DFT results

Crystal & Space group & System & Functional & Theoretical band gap [eV] \\
\hline
FeMn & Pm-3m & +3% strain along the [111] axis, no transverse cell relaxation & WC & 0.0 \\
CdHgZn2S4 & P3m1 & P3m1 order with 40% unlike pairs & HSE06@PBE & 1.7 \\